a-InGaZnO4 (cooling rate 3 K/ps), O atom (bonded to 2 In and 1 Zn at 1.94 to 2.10 Å) (the lower in coupling of 2 such), quenched sample no. 3, free of defects by r2SCAN with semicore states (remark: such values missed their lab check; a learned potential made the glass) → ¹⁷O C_Q 4.66 MHz